DFT results

Ag₃PS₄ in Pmn2₁, -3.6% uniaxial strain along [010], other dimensions held | r2SCAN meta-GGA | conduction-band effective mass: 0.26 m_e